N_O in stibioclaudetite (SbAsO3) (P21/c, monoclinic) (site 4e at 0.35 0.64 0.45, in the growth that favours it most) was studied in r²SCAN+rVV10 with HSE06 band edges (remark: further charges may be stable), where its formation energy (charge +3, Fermi level at VBM) equals 1.74 eV, its formation energy (charge +2, Fermi level at VBM) equals 2.21 eV, its formation energy (charge +1, Fermi level at VBM) equals 2.67 eV, its formation energy (charge 0, Fermi level at VBM) equals 3.25 eV and its formation energy (charge -1, Fermi level at VBM) equals 4.55 eV.